r2SCAN+rVV10 run on a free-standing (001) film of 6 cation layers cut from tetragonal (P42/nmc) HfO2, indexed on a 3.6 × 3.6 × 5.2 Å cell, at +3% biaxial strain, bare (remark: not checked against measurements; it may have no barrier to the lower form; only metastable; the k-mesh can miss a band edge) finished: mean ionization potential (IP) of the top and bottom surfaces = 7.41 eV, Eea averaged over the two sides = 3.05 eV, calculated E_gap (counting any surface states) = 4.4 eV
HSE06 on r2SCAN+rVV10 geometries run on unsupported 6-cation-layer Hf0.5Zr0.5O2 (001) slab cleaved from the tetragonal P42/nmc phase, indexed with a = 3.6 Å, b = 3.6 Å, c = 5.2 Å, alternating Hf/Zr planes, +1.5% in-plane biaxial strain, unpassivated (remark: not checked against measurements; it may have no barrier to the lower form; only metastable; the k-mesh can miss a band edge) finished: mean ionization potential (IP) of the top and bottom surfaces = 8.23 eV, Eea averaged over the two sides = 2.79 eV, calculated E_gap (counting any surface states) = 5.4 eV
one-shot HSE06 on r2SCAN+rVV10 orbitals and geometries run on substrate-free ZrO2 film with a thickness of 8 cation layers, cut parallel to the (101) plane of the polar Pca21 crystal, polar c axis, 1×2 supercell, 3 F⁻ adsorbed on the positive surface and as many O replaced by F on the negative surface per 74 Å² cell (remark: not checked against measurements; the k-mesh can miss a band edge) finished: ionization potential of the negatively polarized surface = 7.90 eV, P+ surface electron affinity = 3.05 eV, χ (P⁻ surface) = 2.91 eV
one-shot HSE06 on r2SCAN+rVV10 orbitals and geometries run on a free-standing (110) film of 4 cation layers cut from rutile (P42/mnm) SnO2, 2×1 cell, with 1 × (3 O replaced by 2 N) on each face per 43 Å² cell (remark: not checked against measurements; the k-mesh can miss a band edge) finished: mean ionization potential (IP) of the top and bottom surfaces = 7.28 eV, Eea averaged over the two sides = 5.79 eV, calculated E_gap (counting any surface states) = 1.5 eV